Relaxed structures from a DFT study of these cases:
- In in place of one Ni atom in the top plane of the ferromagnetic Ni(100) surface
- In in place of one Ni atom 1.7 Å below the ferromagnetic Ni(100) surface
- In in place of one Ni atom 3.4 Å below the ferromagnetic Ni(100) surface
- In in place of one Ni atom 5.2 Å below the ferromagnetic Ni(100) surface

They can include metastable forms, forms that only their symmetry keeps from distorting, and reference structures, such as a clean host or a free molecule. Many lattices were held, and may come from another functional. Learned potentials proposed many of the starting structures, and made any amorphous part.

A slab (1 In and 62 Ni atoms, net moment 36.7 μB), relaxed in rev-vdW-DF2 with the first 18 atoms held:
63
Lattice="7.4071 0 0 0 7.4071 0 0 0 24" pbc="T T F"
Ni 0 0 5.5
Ni 2.469 0 5.5
Ni 4.938 0 5.5
Ni 0 2.469 5.5
Ni 2.469 2.469 5.5
Ni 4.938 2.469 5.5
Ni 0 4.938 5.5
Ni 2.469 4.938 5.5
Ni 4.938 4.938 5.5
Ni 1.234 1.234 7.246
Ni 3.704 1.234 7.246
Ni 6.173 1.234 7.246
Ni 1.234 3.704 7.246
Ni 3.704 3.704 7.246
Ni 6.173 3.704 7.246
Ni 1.234 6.173 7.246
Ni 3.704 6.173 7.246
Ni 6.173 6.173 7.246
Ni 0 0 8.998
Ni 2.469 0 8.998
Ni 4.938 0 8.998
Ni 0.001 2.47 9
Ni 2.468 2.47 9
Ni 4.938 2.469 8.998
Ni 0.001 4.937 9
Ni 2.468 4.937 9
Ni 4.938 4.938 8.998
Ni 1.235 1.231 10.747
Ni 3.705 1.233 10.747
Ni 6.171 1.233 10.747
Ni 3.707 3.704 10.746
Ni 6.169 3.704 10.746
Ni 1.235 6.176 10.747
Ni 3.705 6.174 10.747
Ni 6.171 6.174 10.747
Ni 1.235 3.704 10.752
Ni 2.473 0 12.497
Ni 4.938 0 12.505
Ni 7.403 0 12.498
Ni -0.001 2.468 12.487
Ni 2.469 2.468 12.486
Ni 4.938 2.465 12.497
Ni -0.001 4.939 12.487
Ni 2.469 4.939 12.486
Ni 4.938 4.942 12.497
Ni 1.235 1.24 14.23
Ni 1.235 3.704 14.249
Ni 3.698 3.704 14.23
Ni 6.178 3.704 14.231
Ni 1.235 6.167 14.23
Ni 3.711 1.228 14.261
Ni 6.165 1.227 14.262
Ni 3.711 6.179 14.261
Ni 6.165 6.18 14.262
Ni 0.049 0 15.936
Ni 2.422 0 15.936
Ni 2.47 2.468 15.935
Ni 4.938 2.517 15.936
Ni 7.406 2.468 15.935
Ni 2.47 4.939 15.935
Ni 4.938 4.89 15.936
Ni 7.406 4.939 15.935
In 4.94 0 16.566

A slab (1 In and 62 Ni atoms, net moment 36.2 μB), relaxed in rev-vdW-DF2 with the first 18 atoms held:
63
Lattice="7.4071 0 0 0 7.4071 0 0 0 24" pbc="T T F"
Ni 0 0 5.5
Ni 2.469 0 5.5
Ni 4.938 0 5.5
Ni 0 2.469 5.5
Ni 2.469 2.469 5.5
Ni 4.938 2.469 5.5
Ni 0 4.938 5.5
Ni 2.469 4.938 5.5
Ni 4.938 4.938 5.5
Ni 1.234 1.234 7.246
Ni 3.704 1.234 7.246
Ni 6.173 1.234 7.246
Ni 1.234 3.704 7.246
Ni 3.704 3.704 7.246
Ni 6.173 3.704 7.246
Ni 1.234 6.173 7.246
Ni 3.704 6.173 7.246
Ni 6.173 6.173 7.246
Ni 0 0 9.003
Ni 2.469 -0.001 8.996
Ni 4.938 0 9.003
Ni -0.001 2.469 8.996
Ni 2.469 2.469 8.991
Ni 4.938 2.469 8.996
Ni 0 4.938 9.003
Ni 2.469 4.938 8.996
Ni 4.938 4.938 9.003
Ni 1.244 1.244 10.742
Ni 3.694 1.243 10.742
Ni 6.172 1.241 10.748
Ni 1.244 3.694 10.742
Ni 3.694 3.694 10.742
Ni 6.172 3.697 10.748
Ni 1.241 6.172 10.748
Ni 3.697 6.172 10.748
Ni 6.172 6.172 10.757
Ni 0.031 0.031 12.467
Ni 2.469 0.001 12.51
Ni 4.906 0.031 12.467
Ni 0.001 2.468 12.51
Ni 2.469 2.469 12.526
Ni 4.936 2.469 12.51
Ni 0.031 4.906 12.467
Ni 2.469 4.936 12.51
Ni 4.906 4.906 12.467
Ni 1.227 1.227 14.289
Ni 3.711 1.227 14.289
Ni 6.172 1.284 14.306
Ni 1.227 3.711 14.289
Ni 3.711 3.711 14.29
Ni 6.173 3.652 14.307
Ni 1.284 6.172 14.306
Ni 3.653 6.172 14.307
In 6.172 6.171 14.339
Ni 2.468 0.008 16.007
Ni 0.009 2.468 16.007
Ni 2.468 2.468 15.975
Ni 4.929 2.468 16.007
Ni 2.469 4.929 16.007
Ni 0.066 0.066 16.114
Ni 4.87 0.066 16.115
Ni 0.067 4.87 16.115
Ni 4.871 4.87 16.115

A slab (1 In and 62 Ni atoms, net moment 36.3 μB), relaxed in rev-vdW-DF2 with the first 18 atoms held:
63
Lattice="7.4071 0 0 0 7.4071 0 0 0 24" pbc="T T F"
Ni 0 0 5.5
Ni 2.469 0 5.5
Ni 4.938 0 5.5
Ni 0 2.469 5.5
Ni 2.469 2.469 5.5
Ni 4.938 2.469 5.5
Ni 0 4.938 5.5
Ni 2.469 4.938 5.5
Ni 4.938 4.938 5.5
Ni 1.234 1.234 7.246
Ni 3.704 1.234 7.246
Ni 6.173 1.234 7.246
Ni 1.234 3.704 7.246
Ni 3.704 3.704 7.246
Ni 6.173 3.704 7.246
Ni 1.234 6.173 7.246
Ni 3.704 6.173 7.246
Ni 6.173 6.173 7.246
Ni 0 0 9.012
Ni 2.476 0 9
Ni 4.931 0 9
Ni 0 2.476 9
Ni 2.479 2.479 8.993
Ni 4.928 2.479 8.993
Ni 0 4.931 9
Ni 2.479 4.928 8.993
Ni 4.928 4.928 8.993
Ni 1.272 1.272 10.718
Ni 6.135 1.272 10.718
Ni 1.272 6.135 10.718
Ni 6.135 6.135 10.718
Ni 3.704 1.239 10.767
Ni 1.239 3.704 10.767
Ni 3.704 3.704 10.78
Ni 6.168 3.704 10.767
Ni 3.704 6.168 10.767
In 0 0 12.554
Ni 2.528 0 12.552
Ni 4.879 0 12.552
Ni 0 2.528 12.552
Ni 2.467 2.467 12.552
Ni 4.94 2.467 12.552
Ni 0 4.879 12.552
Ni 2.467 4.94 12.552
Ni 4.94 4.94 12.552
Ni 3.704 1.24 14.347
Ni 1.24 3.704 14.347
Ni 3.704 3.704 14.328
Ni 6.167 3.704 14.347
Ni 3.704 6.167 14.347
Ni 1.272 1.272 14.4
Ni 6.135 1.272 14.4
Ni 1.272 6.135 14.4
Ni 6.135 6.135 14.4
Ni 0 0 16.032
Ni 2.482 0 16.055
Ni 4.925 0 16.056
Ni 0 2.482 16.055
Ni 2.486 2.486 16.067
Ni 4.921 2.487 16.067
Ni 0 4.925 16.056
Ni 2.487 4.921 16.067
Ni 4.921 4.921 16.067

A slab (1 In and 62 Ni atoms, net moment 36.2 μB), relaxed in rev-vdW-DF2 with the first 18 atoms held:
63
Lattice="7.4071 0 0 0 7.4071 0 0 0 24" pbc="T T F"
Ni 0 0 5.5
Ni 2.469 0 5.5
Ni 4.938 0 5.5
Ni 0 2.469 5.5
Ni 2.469 2.469 5.5
Ni 4.938 2.469 5.5
Ni 0 4.938 5.5
Ni 2.469 4.938 5.5
Ni 4.938 4.938 5.5
Ni 1.234 1.234 7.246
Ni 3.704 1.234 7.246
Ni 6.173 1.234 7.246
Ni 1.234 3.704 7.246
Ni 3.704 3.704 7.246
Ni 6.173 3.704 7.246
Ni 1.234 6.173 7.246
Ni 3.704 6.173 7.246
Ni 6.173 6.173 7.246
Ni 2.504 0.034 8.973
Ni 4.938 0.003 9.018
Ni 7.373 0.034 8.973
Ni 2.472 2.469 9.018
Ni 4.938 2.469 9.027
Ni 7.404 2.469 9.018
Ni 2.504 4.903 8.972
Ni 4.938 4.935 9.018
Ni 7.373 4.903 8.973
Ni 3.702 1.233 10.801
Ni 6.174 1.233 10.801
Ni 1.235 1.29 10.805
Ni 1.234 3.646 10.805
Ni 3.702 3.705 10.801
Ni 6.174 3.705 10.801
In 1.236 6.171 10.813
Ni 3.761 6.173 10.805
Ni 6.117 6.172 10.805
Ni 2.511 0.041 12.639
Ni 4.939 0.007 12.587
Ni 7.366 0.041 12.639
Ni 2.477 2.468 12.587
Ni 4.939 2.468 12.572
Ni 7.4 2.468 12.587
Ni 2.511 4.896 12.639
Ni 4.939 4.93 12.587
Ni 7.366 4.896 12.639
Ni 1.235 6.172 14.342
Ni 1.235 1.245 14.362
Ni 3.716 1.246 14.378
Ni 6.16 1.247 14.377
Ni 1.235 3.693 14.362
Ni 3.716 3.691 14.378
Ni 6.161 3.691 14.378
Ni 3.714 6.172 14.362
Ni 6.162 6.172 14.362
Ni 0.003 4.94 16.042
Ni 2.467 4.94 16.042
Ni 0.003 7.404 16.041
Ni 2.467 7.404 16.042
Ni 0.004 2.468 16.064
Ni 2.466 2.468 16.065
Ni 4.939 2.468 16.08
Ni 4.939 4.941 16.065
Ni 4.939 7.403 16.064
